SiO$_{2}$(101) (α-cristobalite, single SiOH: 4.9 nm⁻²), O atom (in Cl3HMoO2; bonded to O and Mo) of the adsorbed product of the step O-MoCl4* + H2O2 → O-MoCl3(OOH)* + HCl (earlier: MoCl5 binds at O-H and loses Cl as HCl), θ = 0.61 nm⁻² by r2SCAN ΔSCF on r2SCAN+rVV10 geometries (remark: its lab check passed, but had no case like this; the product may have lower forms) → initial-state contribution to the O 1s core-level shift relative to the substrate peak 2.58 eV